Simulation summary

isolated Au(ads) at step B (triangular microfacet) of Cu(111) by PBEsol -> E(step foot) − E(terrace) -0.701 eV
a single Ir adatom at an A step (with a square microfacet), with W in every second site of its edge, of Ir(111) by RPBE (remark: the added element's arrangement is assumed) -> E(step foot) − E(terrace) -1.653 eV